Computed values

1. orthorhombic InMg2SbTe2 in Pmn2_1: G0W0@r2SCAN, with spin-orbit coupling where it matters, at 300 K G0W0 hole density-of-states effective mass 0.66 m₀
2. hexagonal Mg3La5N7 in P6_3/mmc: r2SCAN theoretical density 5.75 g cm⁻³, decomposition energy (negative if stable) 57 meV per atom, E_coh per atom 5.16 eV/atom
3. PbGaSbO6 in P42nm: HSE06 computed E_g (direct) 1.81 eV
4. 2H-MoSe2 in P63/mmc: optB86b-vdW sliding energy barrier 2.80 meV/Å², barrier height for layer gliding (at the higher-barrier gap where there are two) 2.80 meV/Å²